DFT results

C4H8N2O2Se in P-1 (-0.5% isotropic strain within the (010) plane) was studied in r2SCAN+D3(BJ), where its theoretical band gap equals 2.6 eV.
Ga1 In1 Se3 Te1 Zn1 in P1 was studied in DFT-HSE06, where its theoretical band gap equals 2.0 eV.
ordered Hf0.25Ti0.75S2 in C2/m was studied in DFT-HSE06, where its theoretical band gap equals 0.4 eV.
Within rVV10, C7H7ClO4 in P-1 (+4.5% isotropic strain within the (010) plane) is found to have a theoretical band gap of 2.7 eV.
Within DFT-r2SCAN, Ga5 Ni1 Ta1 Ti1 in P4/mmm (with the lattice vectors of TiTaNiAl5) is found to have a theoretical band gap of 0.0 eV.
V2Se5 in Pmmn was studied in DFT (LDA) (remark: doubtful: the gap is so narrow that the bands may be crossed or inverted), where its theoretical band gap equals 0.1 eV.
Rb1 Te3 in C2/m was studied in DFT-PBEsol, where its theoretical band gap equals 0.0 eV.
Within r2SCAN+rVV10, Ba2 O6 U1 Zn1 in Fm-3m is found to have a theoretical band gap of 1.9 eV.
Mn2 Pu1 in Fd-3m was studied in HISS, where its theoretical band gap equals 0.0 eV.
ordered Rb0.4Na0.6Br in C2/m was studied in RS-DDH, where its theoretical band gap equals 6.8 eV.
Within r2SCAN+SOC, Cd3 Pt1 in I4/mmm is found to have a theoretical band gap of 0.0 eV.
Co1 Fe5 in Amm2 (uniaxial [100] strain of +0.8%) was studied in DFT-HSE06, where its theoretical band gap equals 0.0 eV.
Within DFT-HSE06, Cd3 Mg1 S1 Se3 in P3m1 (-4.5% isotropic strain within the (0001) plane) is found to have a theoretical band gap of 1.8 eV.
Within DFT-HSE06, MoWPt4 in C2/m (+1.6% biaxial strain in the (100) plane) is found to have a theoretical band gap of 0.0 eV.
Within r2SCAN+SOC, Al3 Co1 Cu2 Li1 Sc1 Ta1 in Pm (-1.6% isotropic strain within the (001) plane) is found to have a theoretical band gap of 0.0 eV.
Ag1 Au2 Cu2 Pd3 in R3m (with the lattice vectors of Ni3AgCu2Au2) was studied in DFT-PBEsol, where its theoretical band gap equals 0.0 eV.